Simulation summary

MACE-MPA-0 (machine-learned potential) run on InB₃N₄ (space group P-43m) finished: lowest optical phonon at the zone centre (negative if imaginary) = 232.6 cm⁻¹
MACE-MPA-0 (machine-learned potential) run on ZnAuScO4 (space group R3m) (remark: without LO-TO splitting) finished: top optical phonon = 524 cm⁻¹
PET-MAD-S 1.6 (machine-learned potential) run on CuGaAsF (space group I2₁2₁2₁) finished: shear modulus (Hill average) = 19.35 GPa, Young's modulus (Hill average) = 43.42 GPa
r2SCAN meta-GGA run on Hf3Cu4Ge2 (space group P-62m) finished: lattice constant a = 6.330 Å, lattice constant c = 3.978 Å, density = 11.25 g/cm³, mean distance to the nearest neighbour = 2.513 Å
RPBE run on TaNbAl₆ (space group P4/mmm), ε_biax = +1% in the (001) plane, all other strains zero finished: theoretical band gap = 0.00 eV
PW91 run on C11b WSi₂ finished: lowest optical phonon at the zone centre (negative if imaginary) = 247.7 cm⁻¹
EAM (force field) run on WMo6 (space group Fmmm), +2.25% biaxial strain in the (001) plane, other dimensions held finished: energy relative to the unstrained cell = 28.98 meV/atom, mean in-plane stress, positive in tension = 12.42 GPa
GGA-PBEsol run on LiWO₃ (space group Pm-3m) finished: density = 6.924 g/cm³, mean distance to the nearest neighbour = 2.087 Å, lattice constant a = 3.854 Å, mean distance from the Li site to its 12 nearest neighbours = 2.725 Å
BLYP run on CoSe (space group P6₃/mmc) finished: theoretical band gap = 0.00 eV
GGA-PBEsol run on Ga3PAsSb (space group P3m1), on the lattice of In3PAsSb finished: elastic constant C44 = 25.55 GPa
GGA-PBE run on hexagonal close-packed Al finished: density of states within about 0.2 eV of the Fermi level = 0.426 states/eV per atom, mean Fermi velocity = 14.68 10⁵ m/s
GGA-PBE run on Fe₃PtB₄ (space group Imm2), lattice fixed to that of Fe₃NiB₄ finished: net moment = 0.42 μB per atom
GGA-PBEsol run on CsSrBr₃ (space group Pnma) finished: energy of formation = -2.15 eV per atom
LAK run on Hf₂Zr₃Se₁₀ (space group I4/mmm) (remark: doubtful: it includes the strain energy of another functional's geometry) finished: energy of formation = -1.06 eV per atom
vdW-DF-cx run on Zn₂SSe (space group R-3m) finished: density of states within about 0.2 eV of the Fermi level = 0.225 states/eV per atom, mean Fermi velocity = 3.999 10⁵ m/s
HSE06@PBE run on SrCd₃F₈ (space group Pm-3m) finished: theoretical band gap = 5.56 eV